{"formula": "ZnAl2GeN4", "sg": "I-42m", "case": "N vacancy", "xc": "r²SCAN with HSE06 band edges", "ZPL position for hole capture by a center of charge 0 [eV]": 3.42, "relaxation energy for hole capture in charge state 0 [eV]": 0.73, "mean energy of the phonons coupled to hole capture by a centre of charge 0 [meV]": 59, "lower bound on the HR factor for hole capture at charge 0": 12.4, "classical energy barrier for hole capture by multiphonon emission at charge 0 [eV]": 2.46, "luminescence peak if a centre of charge 0 captures a hole radiatively [eV]": 2.68}
{"formula": "WS2", "sg": "P-6m2", "case": "F on S's site, site 2h at 1/3 2/3 0.08", "xc": "DD-RSH-CAM", "(+/0) thermodynamic transition level above the valence band edge [eV]": 0.76, "donor ionization energy (+/0) [eV]": 0.98, "acceptor ionization energy (0/-) [eV]": 1.64, "(0/-) thermodynamic transition level below the conduction band edge [eV]": 0.10}
{"formula": "InAlSb2", "sg": "P-4m2", "case": "silicon dopant on an aluminum site", "xc": "r²SCAN+rVV10 with HSE06 band edges", "number of singly occupied orbitals in the +1 charge state": 0.00, "number of singly occupied orbitals in the 0 charge state": 1}
{"formula": "beta-Ga2O3", "sg": "C2/m", "case": "Cl on O's site next to In on Ga's site", "xc": "HSE06", "spin magnetic moment in the +1 charge state [Bohr magnetons]": 0}
{"formula": "HfO2", "sg": "Pca21", "case": "Sr on Hf's site next to Sr on Hf's site", "xc": "HSE06", "remark": "shallow levels aren't counted", "most negative stable charge state [e]": -4}
{"formula": "TiW7", "sg": "Im-3m", "case": "dilute Pd solute", "xc": "r2SCAN", "remark": "it replaces W", "solution energy referenced to the solute chemical potential at saturation [eV]": 1.82, "relaxation volume ΔV_rel [Å³ per solute atom]": -0.3}
{"formula": "K2Si2O5", "sg": "Cc", "case": "K vacancy, site 4a at 0.16 0.22 0.6", "xc": "r²SCAN with HSE06 band edges", "remark": "further charges may be stable", "number of singly occupied orbitals in the 0 charge state": 1, "number of singly occupied orbitals in the -1 charge state": 0.00}
{"formula": "cubic Laves phase YIr2", "case": "(100) facet, outermost layer half a plane of Y, subsurface 2 Ir", "xc": "r2SCAN", "directionally averaged tensile surface stress [N/m]": 1.9}
{"formula": "Sr2RhSbO6", "sg": "P2_1/c", "case": "rhodium-on-strontium antisite defect, in the growth that favours it most", "xc": "r²SCAN with HSE06 band edges", "formation energy at the VBM for charge state +1 [eV]": 1.96, "formation energy at the VBM for charge state 0 [eV]": 3.29, "formation energy at the VBM for charge state -1 [eV]": 6.09}
{"formula": "Ca5ZnO6", "sg": "C2/m", "case": "small electron polaron", "xc": "r2SCAN", "self-trapping energy [eV]": 0.45, "level depth from the CBM (E_CBM − E) [eV]": 2.07, "lattice distortion energy [eV]": 1.62}
{"formula": "α-aluminum oxide", "sg": "R-3c", "case": "nitrogen-magnesium pair (N_{O}–Mg_{Al})", "xc": "PBE0", "remark": "Mg_Al–N_O(+4) can rearrange into a lower defect; Mg_Al–N_O(+4) may not be converged", "(4+/3+) thermodynamic transition level above the valence band edge [eV]": 0.48}
{"formula": "Ti3O3N2", "sg": "Cmcm", "case": "oxygen vacancy defect, site 8f at 0 0.04 0.12, in equilibrium with the phases into which the crystal would decompose", "xc": "r²SCAN with HSE06 band edges", "remark": "further charges may be stable", "formation energy at the VBM for charge state +2 [eV]": -2.30, "formation energy at the VBM for charge state +1 [eV]": 0.39, "formation energy at the VBM for charge state 0 [eV]": 3.11}